Relaxed structures from a DFT study of these cases:
- N on O's site with added H near the interface of amorphous Al2O3 on amorphous InGaZnO4
- N on O's site near the interface of amorphous Al2O3 on amorphous InGaZnO4

They can include metastable forms and reference structures, such as a clean host or a free molecule. Learned potentials proposed many of the starting structures, and made any amorphous part.

A periodic cell (Al52Ga20HIn20NO157Zn20, charge +1, net moment 1 μB), relaxed in r2SCAN:
271
Lattice="11 0 0 0 11 0 0 0 25.6374" pbc="T T T"
O 7.583 9.483 0.214
O 0.296 9.92 0.246
Ga 8.322 3.794 0.306
In 2.592 3.955 0.493
Zn 6.965 0.266 0.633
Zn 3.553 0.558 0.693
O 5.728 7.199 0.664
Ga 5.711 5.304 1.047
In 9.425 9.076 1.03
O 5.844 3.238 1.144
O 9.009 5.356 1.12
In 3.594 7.517 1.054
In 10.989 6.15 1.219
O 1.411 7.726 1.151
O 3.86 5.392 1.313
O 9.108 2.671 1.559
Zn 0.008 2.906 1.623
O 3.356 9.815 1.57
O 0.457 0.987 1.722
O 3.112 2.229 1.667
Zn 1.484 9.644 1.847
O 0.988 4.446 2.212
O 5.834 0.295 2.306
O 8.831 10.617 2.401
Ga 5.774 2.126 2.534
O 9.698 7.6 2.569
O 6.421 5.537 2.824
Ga 10.408 0.295 3.032
Zn 8.537 5.822 2.996
O 4.301 7.694 3.058
Ga 2.853 2.075 3.464
Zn 8.87 2.889 3.457
O 0.46 9.773 3.538
In 4.275 9.862 3.46
O 1.024 6.699 3.745
O 7.171 2.09 3.757
O 4.627 2.705 3.897
Zn 4.97 4.72 3.918
Ga 1.336 4.841 4.008
Ga 10.796 8.046 4.012
In 7.377 10.914 3.996
O 2.998 0.397 4.123
In 6.159 7.333 4.092
O 9.493 4.523 4.2
Zn 2.868 7.114 4.206
O 10.121 1.478 4.398
O 6.063 9.379 4.367
O 1.647 2.969 4.498
O 3.209 5.194 4.586
O 8.03 6.801 4.904
O 2.901 8.846 5.079
Zn 1.701 10.37 5.071
O 6.331 4.233 5.403
O 8.699 9.97 5.383
Ga 5.831 2.446 5.455
Zn 0.086 3.029 5.793
O 6.799 0.961 5.937
O 0.865 4.899 5.908
O 5.233 6.878 5.917
O 10.718 8.18 5.864
In 8.424 4.829 5.963
In 9.562 0.621 6.248
H 3.784 1.634 6.42
In 2.769 4.087 6.48
In 8.657 8.125 6.492
N 4.238 2.517 6.678
O 9.361 2.805 6.705
O 0.662 10.802 6.674
Zn 0.292 6.473 6.763
In 3.944 8.2 6.778
Zn 5.7 5.325 6.96
O 4.465 10.261 7.087
O 9.422 6.212 7.355
O 1.281 2.758 7.505
O 1.773 7.579 7.519
In 6.53 10.693 7.537
Ga 0.725 9.132 7.587
O 7.292 4.521 7.832
O 7.171 8.691 7.807
O 3.969 5.209 7.858
Zn 1.632 0.898 8.035
O 8.596 0.453 8.074
In 8.063 2.574 8.427
Ga 4.482 2.333 8.565
O 10.185 9.025 8.623
O 6.194 1.734 8.732
O 4.224 8.224 8.891
Ga 3.969 10.149 8.878
Zn 8.431 5.569 9.019
O 1.993 9.776 9.009
O 3.337 0.962 9.114
In 0.25 3.164 9.309
Zn 2.323 7.705 9.47
O 0.337 1.052 9.631
Ga 4.461 5.318 9.63
O 5.762 10.289 9.61
O 9.312 3.758 9.687
In 6.32 8.164 9.662
In 9.626 10.89 9.826
O 4.34 3.476 10.05
O 6.077 6.1 9.978
O 8.485 7.067 10.231
Ga 10.112 7.924 10.159
O 1.664 4.186 10.3
O 0.692 7.081 10.435
Zn 2.024 0.021 10.61
Zn 6.316 0.911 10.569
O 8.215 1.291 10.555
O 3.371 6.432 10.695
Ga 2.926 3.148 11.256
O 9.882 9.421 11.288
O 2.241 1.549 11.749
In 8.927 2.748 11.799
In 1.578 5.732 11.795
Zn 7.516 6.233 11.846
O 5.664 8.659 11.756
O 3.019 9.729 11.767
Ga 4.391 7.324 11.972
O 5.269 1.195 12.143
O 10.822 3.365 12.344
O 8.09 4.526 12.432
Zn 4.793 10.337 12.445
O 3.031 4.364 12.602
O 10.207 1.169 12.819
O 5.744 6.418 12.892
Ga 1.045 1.289 13.105
O 8.201 7.796 13.104
Ga 9.684 8.921 13.056
O 3.112 7.382 13.296
Ga 2.151 9.101 13.291
O 0.44 8.21 13.395
Zn 4.534 4.942 13.536
O 0.421 5.531 13.52
Ga 5.93 1.958 13.649
O 7.795 2.109 13.679
Ga 6.483 8.192 13.671
O 5.905 3.738 14.044
O 6.075 10.022 14.037
O 1.43 10.729 13.966
Al 0.019 3.93 14.132
Al 7.718 4.079 14.101
O 1.099 2.561 14.353
O 9.472 9.949 14.548
Al 0.526 6.897 14.598
In 9.293 1.056 14.832
O 9.382 3.738 14.868
O 3.055 9.187 15.044
O 7.436 5.572 15.099
O 5.289 1.402 15.33
Al 3.593 7.499 15.338
O 4.103 5.713 15.37
O 5.68 7.612 15.359
O 1.922 6.718 15.6
O 10.129 7.188 15.588
Al 6.118 10.847 15.609
Al 1.926 10.399 15.695
O 3.08 3.402 15.871
Al 5.802 5.753 15.911
O 0.631 4.273 16.031
Al 9.805 8.955 15.989
Al 1.424 2.52 16.111
Al 2.437 5.04 16.081
Al 8.573 6.49 16.145
O 7.758 0.284 16.181
O 2.239 0.982 16.309
Al 4.609 2.739 16.407
O 8.186 8.275 16.399
O 0.416 9.634 16.392
O 10.533 1.865 16.451
Al 9.785 3.546 16.695
O 5.724 4.115 16.8
O 5.484 9.76 16.834
Al 6.513 8.262 16.963
O 8.049 2.767 17.23
O 8.914 5.11 17.229
O 3.866 7.651 17.294
O 6.691 6.41 17.406
Al 7.267 4.281 17.652
O 2.679 10.128 17.664
Al 7.863 1.103 17.759
O 2.462 5.222 17.845
O 4.296 1.904 17.919
Al 4.145 9.287 17.869
Al 2.621 1.037 18.146
O 1.526 2.582 18.058
Al 0.929 9.564 18.113
Al 2.697 6.862 18.382
O 10.303 3.491 18.507
O 1.341 7.929 18.582
O 10.18 9.087 18.647
O 6.474 0.514 18.665
O 9.307 0.79 18.733
Al 10.873 1.775 18.666
Al 1.138 4.297 18.677
O 6.737 8.51 18.742
O 0.864 0.207 18.836
O 0.097 5.731 18.928
Al 9.437 5.028 19.243
Al 7.197 6.799 19.179
Al 10.673 7.428 19.32
O 7.462 4.707 19.355
O 8.928 6.817 19.36
Al 5.105 1.496 19.477
O 4.525 9.326 19.642
Al 9.454 10.308 19.691
Al 6.363 9.967 19.817
O 3.321 0.867 19.88
O 3.453 6.722 19.965
O 1.885 4.234 20.357
O 5.94 6.376 20.357
O 0.442 1.922 20.455
O 5.976 2.783 20.46
O 7.969 10.193 20.543
Al 0.965 0.202 20.733
Al 6.149 4.607 20.794
Al 4.837 7.753 20.756
O 5.541 0.337 20.889
O 2.042 9.75 20.855
O 9.773 4.686 20.967
O 0.092 7.466 21.042
Al 3.738 10.455 20.959
Al 2.949 5.465 21.086
O 10.424 10.403 21.112
Al 1.302 2.992 21.495
O 6.196 8.764 21.469
O 4.383 4.57 21.643
Al 6.596 1.639 21.825
Al 0.06 5.768 21.839
Al 1.652 8.171 21.794
O 3.607 8.249 22.012
O 1.83 6.281 22.177
Al 7.582 9.605 22.162
O 8.263 2.333 22.261
O 7.185 4.851 22.303
Al 8.86 4.181 22.402
O 1.002 0.484 22.546
O 2.706 2.451 22.498
O 0.468 3.99 22.655
O 3.855 10.919 22.766
Al 4.151 3.366 22.918
Al 10.604 10.253 22.891
O 6.969 0.091 23.016
O 9.063 9.081 23.007
O 5.614 2.394 23.127
O 9.79 5.928 23.115
Al 2.475 0.859 23.316
O 0.766 8.87 23.289
O 5.029 6.439 23.612
Al 4.146 7.907 23.635
Al 6.589 5.771 23.702
Al 5.335 10.824 23.748
Al 9.293 7.463 23.771
Al 8.718 1.732 23.884
O 10.006 0.538 24.205
O 9.324 3.545 24.209
O 7.586 7.178 24.182
Al 0.109 3.963 24.344
O 5.355 9.12 24.256
O 4.073 3.488 24.682
O 2.826 8.038 24.762
O 2.164 0.548 24.977
Al 5.718 2.634 25.011
Al 1.05 8.398 25.022
O 6.734 4.634 25.097
O 5.188 0.815 25.226
O 7.501 1.954 25.172
O 1.003 5.166 25.247
O 10.284 7.661 25.237
Al 6.567 8.229 25.196
O 0.608 2.594 25.336
Al 0.459 0.757 25.5

A periodic cell (Al52Ga20HIn20NO157Zn20), relaxed in r2SCAN:
271
Lattice="11 0 0 0 11 0 0 0 25.6374" pbc="T T T"
O 7.601 9.482 0.215
O 0.299 9.916 0.246
Ga 8.312 3.765 0.311
In 2.592 3.957 0.48
O 5.723 7.199 0.647
Zn 6.968 0.254 0.658
Zn 3.56 0.538 0.666
Ga 5.721 5.313 1.063
O 8.988 5.337 1.103
In 3.598 7.513 1.077
O 1.411 7.718 1.133
In 9.432 9.085 1.059
O 5.882 3.227 1.151
In 10.967 6.148 1.176
O 3.866 5.387 1.302
O 3.09 2.205 1.613
O 9.095 2.667 1.6
Zn 0.004 2.895 1.637
O 3.361 9.807 1.579
O 0.42 0.972 1.741
Zn 1.484 9.634 1.852
O 0.948 4.476 2.175
O 5.862 0.278 2.335
Ga 5.82 2.111 2.544
O 8.822 10.6 2.465
O 9.673 7.556 2.555
O 6.419 5.57 2.846
Zn 8.47 5.824 2.968
Ga 10.394 0.302 3.096
O 4.317 7.696 3.09
Ga 2.874 2.046 3.416
Zn 8.865 2.885 3.498
O 0.435 9.739 3.521
In 4.304 9.87 3.466
O 1.063 6.723 3.723
O 7.168 2.094 3.818
O 4.627 2.708 3.833
Zn 4.992 4.703 3.935
Ga 1.352 4.871 3.967
Ga 10.758 7.996 4.007
O 2.961 0.372 4.122
In 7.409 10.907 4.127
O 1.629 2.985 4.346
O 9.38 4.546 4.262
Zn 2.892 7.12 4.287
In 6.056 7.319 4.302
O 10.099 1.467 4.488
O 3.212 5.185 4.538
O 6.043 9.393 4.469
O 7.959 6.9 5.001
Zn 1.666 10.241 5.038
O 2.977 8.844 5.131
Ga 5.842 2.462 5.464
O 6.234 4.281 5.47
O 8.808 10.019 5.456
Zn 0.085 2.969 5.654
O 10.684 8.109 5.82
O 0.864 4.873 5.881
O 6.729 0.919 5.967
In 8.289 4.982 5.968
H 3.958 1.364 6.144
O 5.06 6.821 6.114
In 2.809 3.957 6.329
In 9.708 0.551 6.48
N 4.197 2.287 6.52
In 8.678 8.223 6.624
Zn 0.287 6.472 6.738
O 0.805 10.716 6.733
In 3.892 8.29 6.941
O 9.673 2.621 7.023
O 1.41 2.538 7.206
Zn 5.629 5.369 7.349
O 4.147 10.382 7.342
Zn 2.346 0.854 7.448
O 9.399 6.26 7.398
O 1.754 7.615 7.592
In 6.338 10.807 7.665
O 7.399 4.392 7.785
O 7.014 8.79 7.784
Ga 0.763 9.19 7.833
O 4 4.466 8.002
O 8.435 0.372 8.171
In 8.058 2.523 8.52
Ga 4.405 2.636 8.488
O 10.081 8.973 8.589
O 6.073 1.812 8.678
In 0.198 3.038 8.849
Zn 8.475 5.488 9.03
O 4.176 8.281 9.06
O 3.284 1.109 9.181
O 5.923 6.084 9.246
Ga 3.868 10.168 9.246
O 1.911 9.716 9.291
O 10.969 1.064 9.527
Zn 2.234 7.545 9.557
O 9.394 3.786 9.663
In 6.296 8.119 9.65
O 5.688 10.341 9.841
O 1.682 3.863 10.011
In 9.351 10.914 10.017
Ga 9.975 7.857 10.123
Zn 1.601 0.373 10.23
O 8.295 7.046 10.224
O 4.526 3.363 10.331
Ga 4.674 5.232 10.286
O 0.473 6.875 10.364
Zn 6.101 1.234 10.571
O 8.056 1.483 10.603
O 3.187 6.36 10.744
Ga 2.885 2.951 11.161
O 9.777 9.335 11.286
In 1.216 5.285 11.597
O 2.168 1.362 11.717
In 9.168 2.826 11.747
O 3.373 9.346 11.781
Ga 4.218 7.461 11.944
O 5.423 5.88 11.977
Zn 7.503 6.256 11.962
O 5.885 8.441 11.965
O 5.203 1.194 12.243
O 10.943 3.655 12.261
O 8.11 4.522 12.398
Zn 5.01 10.29 12.361
O 2.851 4.178 12.512
O 10.115 1.032 12.751
Ga 0.931 1.248 13.054
Ga 9.802 8.916 13.093
O 8.305 7.731 13.202
Ga 2.3 9.105 13.301
Zn 4.357 4.854 13.409
O 0.556 8.259 13.396
O 3.265 7.35 13.486
O 0.624 5.587 13.639
Ga 5.93 2.01 13.682
O 7.789 2.163 13.752
Ga 6.695 8.418 13.761
O 1.534 10.729 13.906
O 5.874 3.814 14.019
Al 0.063 3.98 14.049
Al 7.748 4.045 14.056
O 6.261 10.175 14.052
O 0.989 2.501 14.342
Al 0.667 6.971 14.631
O 9.496 9.914 14.586
In 9.314 1.047 14.779
O 9.44 3.794 14.836
O 7.47 5.568 15.03
O 3.139 9.228 15.087
O 5.746 7.596 15.217
O 4.136 5.686 15.321
Al 3.663 7.501 15.308
O 5.326 1.433 15.374
O 10.221 7.221 15.59
Al 1.967 10.425 15.643
O 1.991 6.776 15.735
Al 6.195 10.912 15.658
O 3.082 3.394 15.828
Al 5.832 5.682 15.821
Al 8.659 6.476 16.032
Al 1.419 2.514 16.084
O 0.674 4.259 16.091
Al 2.463 5.045 16.074
Al 9.847 8.959 16.052
O 7.836 0.295 16.213
O 2.257 0.988 16.306
Al 4.607 2.75 16.406
O 8.203 8.228 16.353
O 0.484 9.651 16.366
O 10.54 1.861 16.471
Al 9.831 3.567 16.659
O 5.752 4.093 16.772
O 5.546 9.739 16.788
Al 6.528 8.207 16.927
O 8.08 2.798 17.23
O 8.937 5.137 17.186
O 3.976 7.655 17.285
O 6.654 6.381 17.364
Al 7.29 4.314 17.617
O 2.744 10.153 17.694
Al 7.907 1.141 17.766
O 2.537 5.207 17.848
Al 4.205 9.3 17.843
O 4.306 1.928 17.925
Al 2.645 1.046 18.142
O 1.55 2.575 18.058
Al 0.998 9.577 18.079
Al 2.748 6.871 18.328
O 10.324 3.507 18.494
O 6.494 0.525 18.64
Al 10.893 1.784 18.633
Al 1.164 4.303 18.626
O 1.387 7.942 18.561
O 10.199 9.089 18.557
O 6.761 8.496 18.708
O 0.881 0.202 18.825
O 9.33 0.806 18.752
O 0.127 5.744 18.882
Al 7.216 6.782 19.14
Al 9.469 5.041 19.209
O 7.481 4.732 19.327
O 8.953 6.828 19.331
Al 10.707 7.433 19.272
Al 5.129 1.507 19.467
O 4.565 9.339 19.629
Al 9.489 10.296 19.653
Al 6.394 9.963 19.785
O 3.345 0.884 19.887
O 3.472 6.738 19.942
O 1.885 4.244 20.337
O 5.963 6.384 20.343
O 0.455 1.916 20.442
O 6.004 2.795 20.449
O 8.003 10.172 20.51
Al 0.985 0.201 20.712
Al 4.858 7.759 20.739
Al 6.17 4.619 20.778
O 2.075 9.755 20.846
O 5.578 0.346 20.875
O 9.787 4.706 20.941
Al 3.767 10.466 20.944
O 0.12 7.474 21.002
Al 2.962 5.471 21.051
O 10.455 10.37 21.082
Al 1.308 2.999 21.47
O 6.215 8.77 21.458
O 4.393 4.569 21.624
Al 6.615 1.651 21.812
Al 0.073 5.781 21.811
Al 1.677 8.172 21.77
O 3.628 8.247 22.005
Al 7.603 9.61 22.136
O 8.282 2.338 22.247
O 1.843 6.279 22.154
O 7.204 4.854 22.293
Al 8.886 4.192 22.386
O 1.012 0.473 22.528
O 2.706 2.458 22.492
O 0.454 3.977 22.637
O 3.878 10.932 22.756
Al 4.159 3.369 22.906
Al 10.622 10.244 22.869
O 6.998 0.098 23.002
O 9.076 9.08 22.991
O 5.626 2.395 23.118
O 9.805 5.941 23.092
Al 2.481 0.857 23.301
O 0.781 8.859 23.276
O 5.043 6.439 23.594
Al 4.162 7.908 23.631
Al 6.6 5.765 23.697
Al 5.361 10.83 23.736
Al 9.301 7.466 23.764
Al 8.727 1.728 23.87
O 10.017 0.532 24.189
O 9.327 3.546 24.203
O 7.598 7.172 24.184
O 5.377 9.125 24.245
Al 0.113 3.944 24.331
O 4.08 3.483 24.673
O 2.846 8.046 24.764
O 2.158 0.537 24.961
Al 5.73 2.643 25.008
Al 1.064 8.398 25.014
O 6.722 4.622 25.088
O 5.21 0.812 25.223
O 7.519 1.95 25.17
O 1.01 5.159 25.213
O 10.285 7.667 25.234
Al 6.58 8.229 25.194
O 0.595 2.582 25.343
Al 0.457 0.748 25.506

A periodic cell (Al52Ga20HIn20NO157Zn20), relaxed in r2SCAN:
271
Lattice="11 0 0 0 11 0 0 0 25.6374" pbc="T T T"
O 7.564 9.467 0.214
O 0.289 9.898 0.201
Ga 8.299 3.724 0.326
In 2.555 3.943 0.479
Zn 6.918 0.246 0.625
Zn 3.54 0.581 0.691
O 5.711 7.163 0.667
In 9.417 9.058 1.004
Ga 5.691 5.27 1.078
O 8.951 5.311 1.099
In 3.568 7.477 1.063
O 1.384 7.702 1.121
O 5.871 3.195 1.202
In 10.938 6.125 1.171
O 3.839 5.359 1.311
O 3.359 9.805 1.536
O 9.086 2.641 1.626
Zn 10.994 2.883 1.637
O 0.416 0.954 1.69
O 3.022 2.221 1.652
Zn 1.484 9.632 1.8
O 0.937 4.472 2.176
O 5.846 0.292 2.321
O 8.844 10.522 2.45
O 9.646 7.533 2.519
Ga 5.866 2.118 2.641
O 6.379 5.515 2.867
Ga 10.41 0.266 3.033
Zn 8.457 5.791 2.973
O 4.25 7.674 3.073
In 4.264 9.856 3.425
Ga 2.781 2.068 3.457
Zn 8.883 2.822 3.546
O 0.455 9.72 3.486
O 1.046 6.722 3.707
O 7.215 1.985 3.907
O 4.565 2.702 3.855
Ga 10.747 7.992 3.943
Zn 4.935 4.701 3.974
Ga 1.352 4.874 3.975
In 7.368 10.85 3.997
O 2.924 0.366 4.083
O 9.385 4.531 4.237
In 6.015 7.267 4.238
Zn 2.848 7.143 4.304
O 6.037 9.322 4.344
O 10.155 1.404 4.425
O 1.532 3.013 4.397
O 3.183 5.217 4.604
O 7.904 6.823 4.977
Zn 1.646 10.25 5.038
O 2.977 8.867 5.141
O 6.138 4.195 5.532
Ga 5.377 2.508 5.607
O 8.521 10.174 5.615
Zn 10.994 3.167 5.742
O 10.578 8.226 5.738
O 5.96 0.704 5.779
O 0.844 5.031 5.908
H 5.097 0.25 5.957
In 8.272 4.858 5.966
O 5.073 6.849 6.11
In 9.759 0.642 6.383
In 8.588 8.206 6.522
In 2.697 4.205 6.563
N 3.859 2.444 6.701
O 9.288 2.756 6.655
Zn 0.229 6.639 6.747
O 0.841 10.849 6.736
In 3.904 8.306 6.946
Zn 2.421 1.19 7.211
O 4.347 10.352 7.288
O 1.138 2.74 7.351
Zn 5.656 5.463 7.373
O 9.366 6.319 7.361
O 1.716 7.744 7.591
In 6.496 10.811 7.736
O 7.358 4.496 7.824
O 7.114 8.817 7.876
Ga 0.806 9.362 7.902
O 8.515 0.509 8.107
O 4.019 4.704 8.221
In 8.083 2.626 8.479
Ga 4.394 2.718 8.544
O 6.098 1.859 8.568
O 10.141 9.117 8.684
Zn 8.441 5.614 9.012
O 3.289 1.128 9.143
O 4.19 8.354 9.068
Ga 3.913 10.268 9.149
In 0.277 3.156 9.182
O 6.001 6.189 9.284
O 1.968 9.786 9.329
O 9.379 3.852 9.635
Zn 2.257 7.673 9.586
O 10.984 1.158 9.685
In 6.313 8.197 9.725
O 5.721 10.42 9.843
In 9.389 10.93 9.98
O 1.885 3.956 10.097
Zn 1.683 0.468 10.23
Ga 4.644 5.295 10.16
Ga 10.023 7.928 10.175
O 8.356 7.108 10.269
O 4.627 3.373 10.373
O 0.524 6.941 10.393
Zn 6.101 1.32 10.543
O 8.062 1.494 10.566
O 3.205 6.433 10.749
Ga 3.017 2.99 11.289
O 9.795 9.399 11.341
In 1.351 5.399 11.645
O 2.221 1.419 11.771
In 9.133 2.816 11.758
O 3.384 9.363 11.841
O 5.443 5.926 11.943
Zn 7.505 6.268 11.951
Ga 4.248 7.5 11.964
O 5.904 8.502 11.97
O 10.948 3.718 12.102
O 5.223 1.247 12.241
O 8.142 4.543 12.413
Zn 5.004 10.343 12.375
O 2.912 4.236 12.601
O 10.15 1.13 12.816
Ga 0.976 1.283 13.106
Ga 9.808 8.918 13.128
O 8.309 7.742 13.218
Ga 2.297 9.107 13.331
Zn 4.441 4.952 13.416
O 0.564 8.247 13.429
O 3.281 7.331 13.499
Ga 5.949 2.046 13.694
O 0.631 5.578 13.67
O 7.812 2.193 13.768
Ga 6.71 8.449 13.774
Al 0.002 3.977 13.866
O 1.528 10.745 13.932
O 5.908 3.848 14.026
Al 7.772 4.08 14.073
O 6.264 10.206 14.056
O 1.017 2.626 14.335
O 9.508 9.917 14.617
Al 0.663 6.962 14.674
In 9.315 1.042 14.809
O 9.491 3.86 14.824
O 7.481 5.59 15.047
O 3.135 9.229 15.095
O 5.752 7.622 15.22
Al 3.678 7.508 15.322
O 5.335 1.457 15.375
O 4.162 5.702 15.354
O 10.225 7.224 15.633
Al 1.974 10.433 15.671
Al 6.192 10.931 15.666
Al 5.852 5.691 15.85
O 2.005 6.769 15.751
O 3.086 3.405 15.852
Al 1.411 2.538 16.102
Al 2.506 5.057 16.114
Al 8.656 6.486 16.07
Al 9.85 8.967 16.099
O 7.835 0.287 16.225
O 2.256 1.01 16.298
O 10.546 1.874 16.416
Al 4.609 2.759 16.422
O 0.715 4.268 16.381
O 8.201 8.242 16.367
O 0.494 9.657 16.379
Al 9.864 3.578 16.667
O 5.762 4.096 16.787
O 5.542 9.759 16.795
Al 6.526 8.226 16.936
O 8.087 2.78 17.206
O 8.927 5.124 17.197
O 3.985 7.678 17.294
O 6.657 6.402 17.371
Al 7.301 4.281 17.63
O 2.741 10.168 17.685
Al 7.913 1.136 17.776
O 4.308 1.923 17.931
O 2.614 5.224 17.882
Al 4.208 9.321 17.853
O 1.542 2.537 18.102
Al 0.999 9.576 18.091
Al 2.644 1.051 18.15
Al 2.768 6.89 18.344
O 10.29 3.476 18.519
Al 1.14 4.321 18.488
O 10.184 9.077 18.532
O 1.391 7.944 18.566
O 6.498 0.529 18.651
Al 10.899 1.786 18.708
O 6.76 8.506 18.717
O 9.338 0.795 18.753
O 0.105 5.745 18.832
O 0.871 0.184 18.855
Al 7.209 6.784 19.144
Al 9.464 5.03 19.21
O 7.47 4.721 19.332
O 8.944 6.822 19.334
Al 10.7 7.42 19.258
Al 5.125 1.504 19.476
O 4.564 9.344 19.635
Al 9.487 10.28 19.652
Al 6.394 9.968 19.796
O 3.349 0.874 19.891
O 3.472 6.759 19.961
O 1.844 4.263 20.296
O 5.959 6.384 20.348
O 0.439 1.888 20.49
O 5.991 2.794 20.454
O 8.003 10.173 20.52
Al 0.979 0.174 20.737
Al 6.155 4.616 20.779
Al 4.857 7.759 20.751
O 2.076 9.739 20.846
O 5.579 0.345 20.885
O 9.779 4.698 20.938
Al 2.943 5.459 21.023
O 0.121 7.451 20.984
Al 3.763 10.458 20.952
O 10.451 10.334 21.085
Al 1.307 3.023 21.442
O 6.212 8.77 21.467
O 4.373 4.565 21.617
Al 6.597 1.655 21.822
Al 0.074 5.763 21.802
Al 1.675 8.15 21.762
O 3.629 8.251 22.013
Al 7.595 9.613 22.145
O 8.266 2.331 22.242
O 1.845 6.27 22.15
O 7.189 4.846 22.297
Al 8.872 4.188 22.38
O 2.691 2.454 22.478
O 1.009 0.423 22.552
O 0.455 3.98 22.63
O 3.871 10.931 22.758
Al 4.141 3.369 22.91
Al 10.613 10.212 22.875
O 6.985 0.094 23.021
O 9.058 9.061 23
O 5.613 2.405 23.127
O 9.794 5.922 23.081
Al 2.475 0.86 23.3
O 0.763 8.817 23.263
O 5.03 6.42 23.612
Al 4.149 7.889 23.634
Al 6.581 5.735 23.712
Al 5.343 10.813 23.746
Al 9.278 7.439 23.753
Al 8.709 1.718 23.863
O 9.996 0.521 24.178
O 9.309 3.537 24.198
O 7.583 7.139 24.201
Al 0.092 3.945 24.319
O 5.357 9.107 24.257
O 4.055 3.468 24.683
O 2.828 8.013 24.758
O 2.159 0.556 24.963
Al 5.716 2.649 25.023
Al 1.047 8.362 24.997
O 6.68 4.573 25.096
O 5.189 0.812 25.223
O 7.509 1.944 25.176
O 0.984 5.159 25.207
O 10.265 7.637 25.219
Al 6.554 8.198 25.203
O 0.574 2.584 25.329
Al 0.446 0.744 25.471
